Simulation summary

According to r²SCAN, Sr on Hf's site next to interstitial H in monoclinic HfO2 in P21/c (net spin 1 μB at charge 0 and 0 μB at charge -1) (remark: one charge is never the lowest (negative U); from an extrapolated curve; such barriers missed their lab check, and real ones can be far lower) has a Marcus capture barrier (electron capture at charge 0) of 2.14 eV.